Computed values

Compound	Space group	System	Functional	Remark	Result
bulk CuCl	F-43m	etch reaction CuCl(s) + CO(g) → CuCl(CO)(g)	HSE06-D3(BJ)//r2SCAN+rVV10	only r2SCAN+rVV10 has a lab check's verdict	ΔE_rxn per atom removed (overall reaction) 0.72 eV
*Si2H6 → *SiH3SiH2 + *H on Mo(321) predosed with silicon to 5.4 atoms nm⁻²	-	1.11 nm² cell	harmonic transition-state theory on rev-vdW-DF2	this method missed its lab check on clean surfaces' barriers; a bond is so stretched that an adsorbate may be little more than its pieces	log10 of the reverse rate constant in s⁻¹ at 300 °C, per site at unit coverages 5.3
β-Si3N4(10-10) with 4.5 NH2 and 4.5 NH per nm²	-	etch step (*N)3Si(NH2) + HCl(g) → (*N)2SiCl(NH2) + *NH (HCl breaking the Si-N back bond), 1.32 nm² cell	r2SCAN+rVV10	this method missed its lab check on barriers; a higher saddle may lie on the way; the saddle covers only a later part of the step; the saddle covers only part of the step	ΔE‡_rev 0.27 eV
gas-phase oxidative addition RhCp + HF → RhHCpF	-	-	r2SCAN-D4//ωB97X-D3(BJ)	the same calculation in ωB97M-V missed its lab check on activation energies	singlet TS enthalpy relative to isolated reactants (T = 298 K) -18.1 kJ mol⁻¹
clean (111) surface of rhodium	-	C atom (in CH3S; bonded to 3 H and S) of reacted MeSH (split into CH3S (on Rh) and H (on Rh)), coverage 1.01 per nm²	r2SCAN+rVV10	other products may be lower	C–H bond length 1.09 angstrom; C–S bond length 1.81 angstrom; height relative to the topmost heavy atom of the surface before adsorption 3.4 angstrom
a-InGaO (In:Ga = 3:1)	-	O atom (bonded to 3 In and 1 Ga; to 2 In and 2 Ga without the defect; 3.52 Å from the defect) at an O vacancy (charge +2; the missing O was bonded to 2 In and 2 Ga; nearest metals Ga at 2.3 Å, In at 2.3 Å, Ga at 2.4 Å, In at 2.6 Å and Ga at 3.4 Å)	LAK on r2SCAN geometries	such values missed their lab check; a learned potential made the glass; includes a lasting rearrangement of the glass; the sign means little, as η is near 1	¹⁷O C_Q 2.44 MHz
amorphous In-Ga-Zn oxide (In:Ga:Zn = 2:3:1)	-	Ga atom (bonded to 4 O; 3.15 Å from the defect) at an O vacancy (charge 0; the missing O was bonded to 3 In; nearest metals In at 1.4 Å, In at 2.1 Å, In at 2.2 Å, Ga at 3.1 Å and Zn at 3.3 Å)	r2SCAN	such values missed their lab check; a learned potential made the glass	nuclear quadrupole coupling constant C_Q of ⁷¹Ga -14.7 MHz; EFG asymmetry parameter η 0.56
Si dangling bond (backed by two Si and one Ge) with added Cl near the interface of SiO2 on Si0.5Ge0.5(001) strained to Si	-	0.8 Å into the Si0.5Ge0.5 from interface 2	HISS	one site in one model; the site was built around H, so may be tight; a lower structure may be missing; not checked against measurements	defect passivation energy with a reservoir of Cl2 molecules and a mid-gap Fermi level in Si0.5Ge0.5 (negative for an exothermic reaction) -2.15 eV; passivation energy ΔE_pass with HCl as precursor and 1/2 H2 as by-product (negative = exothermic), EF at midgap of Si0.5Ge0.5 -1.13 eV
In2Te3 (monolayer, structure type α-In2Se3)	-	in a form with both metals fourfold, on its own relaxed lattice	r2SCAN	not checked against measurements	energy measured from that of the polar configuration 78.53 meV per 5-atom cell
alpha-Al2O3	R-3c, rhombohedral	Si–O defect pair (Si_Al–O_i), charge 0, spin 1/2, about C1 symmetry, nucleus: O with 1 Si at 1.70 Å and 3 Al at 1.90 to 2.02 Å, 2.08 Å from the atom with the most spin	HSE06	this charge is never the stable one	¹⁷O HFC principal value Aii (lowest in magnitude) -34.2 MHz; ¹⁷O HFC principal value Aii (second largest in magnitude) -34.3 MHz; oxygen-17 hyperfine interaction tensor eigenvalue farthest from zero -56.7 MHz; core correction A1c to the ¹⁷O Fermi-contact hyperfine coupling 5.28 MHz
reconstructed OH-terminated a-SiO2 surface	-	recoil ejection of Si(OH) from the surface, kick along the outward normal to the group Si(OH) as a whole, which has 3 Si-O bonds to the surface and whose Si lies 1.69 Å below the highest atom, 1.45 nm² cell at 0 K	r2SCAN molecular dynamics	not checked against measurements; a learned potential made the glass	kinetic energy left in the outward centre-of-mass motion of Si(OH) once free of the surface, estimated for a recoil of 25.65 eV 2.34 eV; kinetic energy left in the outward centre-of-mass motion of Si(OH) once free of the surface, estimated for a recoil of 27.75 eV 5.90 eV
AuSn (10-10)	P6_3/mmc, hexagonal	NiAs-type structure, 18.9 Å slab, cut between atomic planes 1.26 Å apart, with Sn outermost on both sides, reconstructed in a cell of 4.36 × 11.21 Å, for the outermost Sn atom	r2SCAN	-	partial charge from Bader analysis 0.56 e; d_min(Sn-Au) 2.848 angstrom
bare Cu(100)	-	ordered monolayer of the carboxylic acid C7H5F9O2 (R-COOH → RCOO* + ½ H2, R = 1H,1H,2H,2H-perfluorohexyl), 2.63 molecules per nm², 1 per cell	BEEF-vdW on rev-vdW-DF2 geometries	not checked against measurements	energy of reaction per attached molecule starting from the unfunctionalised substrate and the gas (negative if downhill) -1.04 eV; substrate work function before coating 4.73 eV
HfSiO4	I41/amd	interstitial Ti	r2SCAN with HSE06 band edges	a lower state may be missing; an unsure finite-size correction	zero-phonon line for electron capture in charge state +3 3.87 eV; E_rel (e⁻ capture at q = +3) 0.95 eV; average phonon energy for electron capture in charge state +3 79 meV; HR factor S, lower limit (e⁻ capture, charge state +3) 12.0; classical electron capture barrier ΔEb (initial charge +3) 2.24 eV; photoluminescence linewidth at room temperature for recombination of a conduction-band electron with the defect in charge state +3 0.68 eV
amorphous InGaZnO4 with 6.9 OH/nm²	-	band of the bend of OH bonded to two Zn (the lower in wavenumber of 2 such; one mode per cell) at the reacting site after the step O-H* + O-AlCl2* → (O)2AlCl* + HCl (earlier: AlCl3 monomer binds at O-H and loses Cl as HCl), 1.2 nm² cell	r2SCAN+rVV10	such values missed their lab check in r2SCAN+rVV10; one small patch, and a learned potential made the glass; other bonds also changed, which the equation doesn't show; the product may have lower forms	harmonic vibrational wavenumber ν̃ 741 cm^-1; harmonic wavenumber with deuterium substituted for hydrogen 569 cm^-1
N on O's site near the interface of amorphous HfO2 on amorphous InGaZn4O7	-	2.9 Å into the amorphous InGaZn4O7 from interface 2, at a site bonded to 1 Ga + 3 Zn	HSE06	one site in one model; a metastable level; the glass itself may hold the carrier; includes a wider rearrangement of the stack; not converged with the cell's size; its depth differs with its charge; this method missed its lab check; includes rebonding	ε_vert(+1→+2) − E_VBM(a-InGaZn4O7) 0.55 eV; lattice relaxation energy following the vertical +1 → +2 transition 1.52 eV; ΔQ between the relaxed geometries of charge states +2 and +1 8.6 amu^½ Å